First-principles data

## dissociation of adsorbed AlHI into adsorbed AlH and I on Cu(111)
harmonic transition-state theory on RPBE//rev-vdW-DF2 results
remark: an adsorbate has partly split
200 °C forward rate constant, log10(k/s⁻¹): 12.0
300 °C forward rate constant, log10(k/s⁻¹): 12.1
400 °C forward rate constant, log10(k/s⁻¹): 12.1

## CH$_{3}$CCH$_{2}$* → CH$_{3}$CCH* + H* on the Al-terminated Al$_{3}$Ti(110) surface
harmonic transition-state theory on RPBE//rev-vdW-DF2 results
200 °C forward rate constant, log10(k/s⁻¹): 7.0
300 °C forward rate constant, log10(k/s⁻¹): 8.0
400 °C forward rate constant, log10(k/s⁻¹): 8.7
lg(k$_{rev}$/s⁻¹) at 300 °C, site-normalised, unit coverages: 9.7

## reaction RhCp(CO)2* + H* → Rh(CO)2* + CpH* on Al/Rh-terminated RhAl(110)
harmonic transition-state theory on RPBE//rev-vdW-DF2 results
remark: the saddle has no imaginary mode on a rigid slab; the saddle is only one stage's, and another may be higher; the barrier may be too low, as DFT didn't follow the whole path; DFT didn't follow the whole path
base-10 logarithm of the per-site forward rate constant in s⁻¹ at 200 °C and unit coverages: -0.6
base-10 logarithm of the per-site forward rate constant in s⁻¹ at 300 °C and unit coverages: 1.7
base-10 logarithm of the per-site forward rate constant in s⁻¹ at 400 °C and unit coverages: 3.4
lg(k$_{rev}$/s⁻¹) at 300 °C, site-normalised, unit coverages: 0.7

## the reaction AlH2Cl* → AlHCl* + H* on Al/Co-terminated CoAl(110)
harmonic transition-state theory on rev-vdW-DF2 results
remark: this method missed its lab check on barriers
200 °C forward rate constant, log10(k/s⁻¹): 13.0
300 °C forward rate constant, log10(k/s⁻¹): 13.1
400 °C forward rate constant, log10(k/s⁻¹): 13.1
lg(k$_{rev}$/s⁻¹) at 300 °C, site-normalised, unit coverages: 11.6
reactive sticking coefficient at 300 °C (log10): 0.0

## dissociation of adsorbed cyclo[CH$_{2}$CH$_{2}$CH$_{2}$CH$_{2}$CHCH] into cyclo[CH$_{2}$CH$_{2}$CH$_{2}$CHCHCH]* and H* on Co(0001)
harmonic transition-state theory on optB88-vdW//rev-vdW-DF2 results
remark: the same calculation in rev-vdW-DF2 missed its lab check on barriers
200 °C forward rate constant, log10(k/s⁻¹): 10.9
300 °C forward rate constant, log10(k/s⁻¹): 11.2
400 °C forward rate constant, log10(k/s⁻¹): 11.5
lg(k$_{rev}$/s⁻¹) at 300 °C, site-normalised, unit coverages: 8.0
reactive sticking coefficient at 300 °C (log10): 0.0

## SiBr$_{3}$I* → SiBr$_{3}$* + I* on the Si-terminated NbSi$_{2}$(10$\bar{1}$2) surface
harmonic transition-state theory on RPBE//rev-vdW-DF2 results
remark: the reactant is unbound in this method, so this means little
200 °C forward rate constant, log10(k/s⁻¹): 10.8
300 °C forward rate constant, log10(k/s⁻¹): 11.1
400 °C forward rate constant, log10(k/s⁻¹): 11.4

## the reaction cyclo[C(CH3)CH2CH2CH2CH2]* → cyclo[C(CH3)CH2CH2CH2CH]* + H* on Rh(111)
harmonic transition-state theory on optB88-vdW//rev-vdW-DF2 results
remark: the same calculation in rev-vdW-DF2 missed its lab check on barriers
200 °C forward rate constant, log10(k/s⁻¹): 10.5
300 °C forward rate constant, log10(k/s⁻¹): 10.9
400 °C forward rate constant, log10(k/s⁻¹): 11.2
lg(k$_{rev}$/s⁻¹) at 300 °C, site-normalised, unit coverages: 6.1

## scission of surface-bound SiH(CH$_{3}$)$_{2}$ into surface-bound SiHCH$_{3}$ and CH$_{3}$ on W(110)
harmonic transition-state theory on r²SCAN+rVV10//rev-vdW-DF2 results
remark: the same calculation in rev-vdW-DF2 missed its lab check on barriers
200 °C forward rate constant, log10(k/s⁻¹): 10.0
300 °C forward rate constant, log10(k/s⁻¹): 10.5
400 °C forward rate constant, log10(k/s⁻¹): 10.9
lg(k$_{rev}$/s⁻¹) at 300 °C, site-normalised, unit coverages: 1.4

## scission of surface-bound CCHC(C)CHCCHC into surface-bound CHCCHC(C)CHC and a carbon adatom on Ru(10$\bar{1}$1)
harmonic transition-state theory on RPBE//rev-vdW-DF2 results
200 °C forward rate constant, log10(k/s⁻¹): 0.1
300 °C forward rate constant, log10(k/s⁻¹): 2.4
400 °C forward rate constant, log10(k/s⁻¹): 4.1
lg(k$_{rev}$/s⁻¹) at 300 °C, site-normalised, unit coverages: 0.5

## the reaction Al(N(CH3)2)I2* → AlI2* + N(CH3)2* on Al-terminated γ-TiAl(110)
harmonic transition-state theory on optB88-vdW//rev-vdW-DF2 results
remark: the same calculation in rev-vdW-DF2 missed its lab check on barriers
200 °C forward rate constant, log10(k/s⁻¹): 5.4
300 °C forward rate constant, log10(k/s⁻¹): 6.8
400 °C forward rate constant, log10(k/s⁻¹): 7.8
lg(k$_{rev}$/s⁻¹) at 300 °C, site-normalised, unit coverages: 8.6
reactive sticking coefficient at 300 °C (log10): 0.0

## the reaction cyclo[C(CH3)(SiH)CHCHCHCH]* → cyclo[C(CH3)(Si)CHCHCHCH]* + H* on Si-terminated PtSi(011) (axes b < a < c)
harmonic transition-state theory on r²SCAN+rVV10//rev-vdW-DF2 results
remark: the same calculation in rev-vdW-DF2 missed its lab check on barriers
200 °C forward rate constant, log10(k/s⁻¹): 8.9
300 °C forward rate constant, log10(k/s⁻¹): 9.7
400 °C forward rate constant, log10(k/s⁻¹): 10.2
lg(k$_{rev}$/s⁻¹) at 300 °C, site-normalised, unit coverages: 6.2

## C$_{2}$H$_{4}$* dissociation to CH$_{2}$CH* + H* over the Ru/Si-terminated CsCl-type RuSi(110) slab
harmonic transition-state theory on optB88-vdW//rev-vdW-DF2 results
remark: the same calculation in rev-vdW-DF2 missed its lab check on barriers
200 °C forward rate constant, log10(k/s⁻¹): 3.3
300 °C forward rate constant, log10(k/s⁻¹): 4.9
400 °C forward rate constant, log10(k/s⁻¹): 6.0
lg(k$_{rev}$/s⁻¹) at 300 °C, site-normalised, unit coverages: 7.5
reactive sticking coefficient at 300 °C (log10): -3.9

## surface reaction Mo((CH$_{3}$)$_{3}$CN)2(ads) → Mo((CH$_{3}$)$_{3}$CN)(ads) + (CH$_{3}$)$_{3}$CN(ads) on Mo(111)
harmonic transition-state theory on optB88-vdW//rev-vdW-DF2 results
remark: the same calculation in rev-vdW-DF2 missed its lab check on barriers
200 °C forward rate constant, log10(k/s⁻¹): -0.1
300 °C forward rate constant, log10(k/s⁻¹): 2.2
400 °C forward rate constant, log10(k/s⁻¹): 3.8
lg(k$_{rev}$/s⁻¹) at 300 °C, site-normalised, unit coverages: 7.8

## the reaction NH* + O* → OH* + N* on Si-terminated CoSi2(111) precovered with 16.1 Si per nm², 1.12 nm² cell
harmonic transition-state theory on r²SCAN+rVV10//rev-vdW-DF2 results
remark: the same calculation in rev-vdW-DF2 missed its lab check on clean surfaces' barriers
base-10 logarithm of the per-site forward rate constant in s⁻¹ at 200 °C and unit coverages: 8.1
base-10 logarithm of the per-site forward rate constant in s⁻¹ at 300 °C and unit coverages: 9.0
base-10 logarithm of the per-site forward rate constant in s⁻¹ at 400 °C and unit coverages: 9.6

## reaction Mo(N(CH3)2)2(NH3)* → Mo(N(CH3)2)2(NH2)* + H* on Mo/N-terminated β-Mo2N(001)
harmonic transition-state theory on r²SCAN+rVV10//rev-vdW-DF2 results
remark: the same calculation in rev-vdW-DF2 missed its lab check on barriers; the barrier may be too low, as DFT didn't follow the whole path
200 °C forward rate constant, log10(k/s⁻¹): 5.0
300 °C forward rate constant, log10(k/s⁻¹): 6.3
400 °C forward rate constant, log10(k/s⁻¹): 7.2
lg(k$_{rev}$/s⁻¹) at 300 °C, site-normalised, unit coverages: 3.3

## the reaction Al(Me-amd)(C2H5)2* → Al(C2H5)2* + Me-amd* on Al/Ir-terminated IrAl(110), Me-amd: N,N'-dimethylacetamidinate
harmonic transition-state theory on rev-vdW-DF2 results
remark: this method missed its lab check on barriers
200 °C forward rate constant, log10(k/s⁻¹): 11.7
300 °C forward rate constant, log10(k/s⁻¹): 12.0
400 °C forward rate constant, log10(k/s⁻¹): 12.3
lg(k$_{rev}$/s⁻¹) at 300 °C, site-normalised, unit coverages: 10.3
reactive sticking coefficient at 300 °C (log10): 0.0

## the reaction CH3NHC* → CH3NC* + H* on Ni-terminated δ-Ni2Si(100) (axes b < a < c)
harmonic transition-state theory on optB88-vdW//rev-vdW-DF2 results
remark: the same calculation in rev-vdW-DF2 missed its lab check on barriers
200 °C forward rate constant, log10(k/s⁻¹): 4.6
300 °C forward rate constant, log10(k/s⁻¹): 6.3
400 °C forward rate constant, log10(k/s⁻¹): 7.5
lg(k$_{rev}$/s⁻¹) at 300 °C, site-normalised, unit coverages: 1.4

## surface reaction CH$_{3}$CH$_{2}$C(O)CHCHCHCH(ads) + O(ads) → CH$_{3}$CHC(O)CHCHCHCH(ads) + OH(ads) on Ir(111)
harmonic transition-state theory on optB88-vdW//rev-vdW-DF2 results
remark: the same calculation in rev-vdW-DF2 missed its lab check on barriers; the barrier may be too low, as DFT didn't follow the whole path
base-10 logarithm of the per-site forward rate constant in s⁻¹ at 200 °C and unit coverages: 4.4
base-10 logarithm of the per-site forward rate constant in s⁻¹ at 300 °C and unit coverages: 5.8
base-10 logarithm of the per-site forward rate constant in s⁻¹ at 400 °C and unit coverages: 6.8
lg(k$_{rev}$/s⁻¹) at 300 °C, site-normalised, unit coverages: 5.8

## the reaction H2* + F* → HF* + H* on Si-terminated Mo3Si(110)
harmonic transition-state theory on rev-vdW-DF2 results
remark: this method missed its lab check on barriers
base-10 logarithm of the per-site forward rate constant in s⁻¹ at 200 °C and unit coverages: 0.5
base-10 logarithm of the per-site forward rate constant in s⁻¹ at 300 °C and unit coverages: 2.6
base-10 logarithm of the per-site forward rate constant in s⁻¹ at 400 °C and unit coverages: 4.1
lg(k$_{rev}$/s⁻¹) at 300 °C, site-normalised, unit coverages: 12.8

## reaction Cu(acac)2* → Cu(acac)* + acac* on Al-terminated θ-CuAl2(001) precovered with 1.6 CH3CH(CH2)CH3 per nm², 1.83 nm² cell, acac: acetylacetonate
harmonic transition-state theory on optB88-vdW//rev-vdW-DF2 results
remark: the same calculation in rev-vdW-DF2 missed its lab check on clean surfaces' barriers; a bond is so stretched that an adsorbate may be little more than its pieces; the layer rearranges into a lower form than its reference; a pose with a barely broken bond is lower; an adsorbed state may be short-lived; it may split as it lands; the surface itself rearranges; counts from the reactant's rearranged layer; no saddle, as the path falls straight to the products; may be too fast, as any rise to the separated fragments isn't counted
200 °C forward rate constant, log10(k/s⁻¹): 13.0
300 °C forward rate constant, log10(k/s⁻¹): 13.1
400 °C forward rate constant, log10(k/s⁻¹): 13.1

## Ru(C$_{2}$H$_{5}$)F$_{4}$* → Ru(C$_{2}$H$_{4}$)F$_{4}$* + H* on the Al-terminated RuAl(100) surface
harmonic transition-state theory on r²SCAN+rVV10//rev-vdW-DF2 results
remark: the same calculation in rev-vdW-DF2 missed its lab check on barriers
200 °C forward rate constant, log10(k/s⁻¹): -10.8
300 °C forward rate constant, log10(k/s⁻¹): -6.9
400 °C forward rate constant, log10(k/s⁻¹): -4.1
lg(k$_{rev}$/s⁻¹) at 300 °C, site-normalised, unit coverages: -7.0

## SiH$_{3}$SiH$_{2}$SiH$_{2}$* dissociation to SiH$_{3}$SiH$_{2}$* + SiH$_{2}$* on NiSi$_{2}$(111)-Si
harmonic transition-state theory on rev-vdW-DF2 results
remark: this method missed its lab check on barriers
200 °C forward rate constant, log10(k/s⁻¹): 5.3
300 °C forward rate constant, log10(k/s⁻¹): 6.5
400 °C forward rate constant, log10(k/s⁻¹): 7.4
lg(k$_{rev}$/s⁻¹) at 300 °C, site-normalised, unit coverages: 4.4

## reaction cyclo[CH(SiCl)CHCHCHCH]* → (Cp)* + SiCl* on Si/Ti-terminated C54-TiSi2(131) (axes a < b < c)
harmonic transition-state theory on rev-vdW-DF2 results
remark: this method missed its lab check on barriers; an earlier saddle may be higher
200 °C forward rate constant, log10(k/s⁻¹): 10.6
300 °C forward rate constant, log10(k/s⁻¹): 11.1
400 °C forward rate constant, log10(k/s⁻¹): 11.4
lg(k$_{rev}$/s⁻¹) at 300 °C, site-normalised, unit coverages: 2.2

## the reaction C2H5* → CH3CH* + H* on N-terminated ε-TaN(10-11)
harmonic transition-state theory on r²SCAN+rVV10//rev-vdW-DF2 results
remark: the same calculation in rev-vdW-DF2 missed its lab check on barriers
200 °C forward rate constant, log10(k/s⁻¹): 5.5
300 °C forward rate constant, log10(k/s⁻¹): 6.9
400 °C forward rate constant, log10(k/s⁻¹): 7.9
lg(k$_{rev}$/s⁻¹) at 300 °C, site-normalised, unit coverages: 1.3

## reaction N2* → 2 N* on Si-terminated tetragonal MoSi2(112) precovered with 16.9 Si per nm², cell cross-section 1.24 nm^2
harmonic transition-state theory on rev-vdW-DF2 results
remark: this method missed its lab check on clean surfaces' barriers; the surface itself rearranges; the layer rearranges into a lower form than its reference; the layer has a lower arrangement that the search missed; counts from the reactant's rearranged layer
200 °C forward rate constant, log10(k/s⁻¹): 3.3
300 °C forward rate constant, log10(k/s⁻¹): 4.3
400 °C forward rate constant, log10(k/s⁻¹): 5.0
lg(k$_{rev}$/s⁻¹) at 300 °C, site-normalised, unit coverages: -3.8

## elementary step SiIOH* + * → SiOH* + I* on tetragonal WSi$_{2}$(112) with Si termination
harmonic transition-state theory on rev-vdW-DF2 results
remark: this method missed its lab check on barriers
200 °C forward rate constant, log10(k/s⁻¹): 11.6
300 °C forward rate constant, log10(k/s⁻¹): 11.7
400 °C forward rate constant, log10(k/s⁻¹): 11.8

## cleavage of adsorbed Si$_{2}$Cl$_{6}$ into 2 surface-bound SiCl$_{3}$ fragments on the Si-terminated (210) facet of TiSi (unit cell with b < c < a)
harmonic transition-state theory on RPBE//rev-vdW-DF2 results
remark: DFT didn't follow the whole path; the reactant is unbound in this method, so this means little
200 °C forward rate constant, log10(k/s⁻¹): 5.4
300 °C forward rate constant, log10(k/s⁻¹): 6.7
400 °C forward rate constant, log10(k/s⁻¹): 7.6

## decomposition of chemisorbed or physisorbed CHNH to surface-bound HCN and H on Si/Ti-terminated Ti$_{5}$Si$_{3}$(0001)
harmonic transition-state theory on RPBE//rev-vdW-DF2 results
remark: its magnetic state may differ from rev-vdW-DF2's; the program warned about an electronic state
200 °C forward rate constant, log10(k/s⁻¹): 6.2
300 °C forward rate constant, log10(k/s⁻¹): 7.4
400 °C forward rate constant, log10(k/s⁻¹): 8.3
lg(k$_{rev}$/s⁻¹) at 300 °C, site-normalised, unit coverages: -7.5

## the reaction Ta(cyclo[CCHCHCHCH])* → Ta* + cyclo[CCHCHCHCH]* on Si-terminated TaSi2(10-12)
harmonic transition-state theory on optB88-vdW//rev-vdW-DF2 results
remark: the same calculation in rev-vdW-DF2 missed its lab check on barriers
200 °C forward rate constant, log10(k/s⁻¹): -17.7
300 °C forward rate constant, log10(k/s⁻¹): -12.2
400 °C forward rate constant, log10(k/s⁻¹): -8.3
lg(k$_{rev}$/s⁻¹) at 300 °C, site-normalised, unit coverages: 4.6

## the reaction RhH(PF3)* → RhH* + PF3* on Si-terminated MnP-type RhSi(011) (axes b < a < c)
harmonic transition-state theory on optB88-vdW//rev-vdW-DF2 results
remark: the same calculation in rev-vdW-DF2 missed its lab check on barriers
200 °C forward rate constant, log10(k/s⁻¹): -3.1
300 °C forward rate constant, log10(k/s⁻¹): -0.4
400 °C forward rate constant, log10(k/s⁻¹): 1.5
lg(k$_{rev}$/s⁻¹) at 300 °C, site-normalised, unit coverages: 5.6

## the reaction Ta(CH3O)5* → Ta(CH3O)4* + CH3O* on Al-terminated Al3Ta(110)
harmonic transition-state theory on r²SCAN+rVV10//rev-vdW-DF2 results
remark: the same calculation in rev-vdW-DF2 missed its lab check on barriers; no saddle, as the path falls straight to the products
200 °C forward rate constant, log10(k/s⁻¹): 6.3
300 °C forward rate constant, log10(k/s⁻¹): 7.2
400 °C forward rate constant, log10(k/s⁻¹): 7.8
lg(k$_{rev}$/s⁻¹) at 300 °C, site-normalised, unit coverages: 7.0
reactive sticking coefficient at 300 °C (log10): 0.0